According to r2SCAN shifted to the HSE06 gap, Gd2W2O9 (space group Pbcn) has a refractive index extrapolated to infinite wavelength of 2.14, an ion-clamped dielectric constant of 4.58, a real refractive index (589 nm) of 2.20, a static electronic birefringence of 0.079, a refractive-index anisotropy at 589 nm of 0.091 and an Abbe coefficient of 27.
According to DFT-r2SCAN, Na3Ca3IO8 (space group R-3m) has a valence-band hole effective mass within the ab plane of 2.7 m_e and a m_h* (∥ c) of 20 m_e.
According to DFT-r2SCAN, K3PdIn3O8 (space group R-3m) has a density-of-states mass of conduction electrons of 2.5 m_e, an effective conduction band density of states (300 K) of 9.9e+19 cm^-3, an energy distance from the lowest conduction band to the next of 0.55 eV, a hole eff. mass of 1.9 m_e, a m*_DOS,h of 3.3 m_e and a VB effective density of states at 300 K of 1.5e+20 cm^-3.
According to r2SCAN shifted to the HSE06 gap, La3BeSbS7 (space group P6_3) has an index of refraction at 589 nm for light polarized perpendicular to the c-axis of 2.93 and a refractive index at 589 nm for light polarized along c of 2.94.